Calculated properties

HSE run on La4Ni3Pt3Mn2Si8 (space group C2) finished: net magnetization = 0.41 μB/atom
GGA-PBEsol run on BaCuCrS3 (space group P21/m) finished: net magnetization = 0.50 μB/atom
r²SCAN run on CrRh3 (space group Pm-3m) finished: net magnetization = 0.46 μB/atom
DFT-LDA run on FePt5 (10-10) surface (space group P-62m), slab thickness = 8.2 Å finished: net magnetization = 0.77 μB/atom
r²SCAN+rVV10 run on CrPd2O6 (space group C2/m), atomically thin sheet, 1L nanosheet finished: net magnetization = 0.22 μB/atom
HSE03 run on trirutile Cr2TeO6 (001) surface, slab thickness = 9.1 Å (remark: doubtful: the cell's symmetry or starting geometry may have kept it from a lower structure) finished: net magnetization = 0.44 μB/atom
GGA-PBEsol run on TbPtP (11-20) surface (space group P-6m2), slab thickness = 4.1 Å finished: net magnetization = 1.94 μB/atom
r²SCAN+rVV10 run on MgMn2Rh3 (101) surface (space group P4/mmm), slab thickness = 11.4 Å finished: net magnetization = 1.48 μB/atom
MS1 run on LaFeCN (100) surface (space group P4/nmm), slab thickness = 5.4 Å finished: net magnetization = 0.54 μB/atom
r²SCAN run on L21 MnRh2Si finished: net magnetization = 1.25 μB/atom
GGA-PBEsol run on Sc5Co4Ga (space group P4/mmm) finished: net magnetization = 0.09 μB/atom
r²SCAN run on RhNi3, (100) surface slab, ~8 Å slab cut parallel to the {0001} planes of the hexagonal parent structure finished: net magnetization = 0.88 μB/atom